compound  system  theory  remark  result
clean surface of InGaZnO4 in the amorphous phase  F atom (in a molecule with no bond to the surface; bonded to H; donating an H bond to O) of intact adsorbed HF, coverage 0.86 × 10¹⁴ cm⁻²  HSE06 ΔSCF on r²SCAN+rVV10 geometries  its lab check passed, but had no case like this; one small patch, and a learned potential made the glass; at best metastable, as a reacted form is lower  F 1s binding energy (referenced to the vacuum level of the adsorbate-free surface, calibrated to one measured line) 690.72 eV
methylated amorphous SiO2 (a model of SiOCH), with 2.8 Si-CH3 and 1.4 OH per nm²  pentakis(dimethylamido)tantalum adsorbed on a full inhibitor layer of acetic acid (bound by AcOH + OH* → C2H3O2* + H2O; 0.7 per nm²), 1.45 nm² cell  r²SCAN+rVV10  one patch of a glass that a learned potential made; the slab may have a lower form  closest-contact distance r_min from adsorbate H to surface H 2.17 Å; height of the precursor Ta atom above the topmost heavy atom of the undisturbed layer 1.5 Å; Bader net charge of the adsorbate 0.01 e